DFT results

Compound & Space group & System & Functional & Result \\
\hline
tetragonal MgBi$_{2}$O$_{6}$ & No. 136 & substitutional Cr impurity at the Bi site ($\mathrm{Cr_{Bi}}$), sublattice concentration 1/8 & LDA & total magnetization of the cell 0.926 μ_B; highest spin moment of any atom 0.905 μ_B \\
trigonal ScAgTe$_{2}$(11$\bar{2}$0) slab & No. 164 & slab thickness = 10.4 Å & PBEsol & surface formation energy 0.55 J m⁻² \\
orthorhombic ScAg$_{2}$ZnF$_{7}$ & No. 44 & substitutional In impurity at the Zn site ($\mathrm{In_{Zn}}$), sublattice concentration 1/4 & PBEsol & ⟨d$_{NN}$⟩ (dopant site, 6-fold coordination) 2.086 angstrom; relative change in volume per atom 0.153 % \\
monoclinic Ag$_{3}$TeS$_{3}$(001) slab & No. 11 & slab thickness = 8.1 Å & r2SCAN+SOC & work function Φ 5.11 eV \\